Computed values

According to transition-state theory on HSE06-D3(BJ) on r2SCAN+rVV10 geometries, one Kr atom on free-standing pristine graphene (remark: not checked against measurements; bonds of the sheet break open; rough, by a factor of ten or more; no tunnelling) has a log10 of the through-sheet barrier-crossing rate (s⁻¹ per pore, from the gas phase at 1 bar, 25 °C) of -336.0 and a log10 of the through-sheet barrier-crossing rate (s⁻¹ per pore, from the gas phase at 1 bar, 400 °C) of -145.8.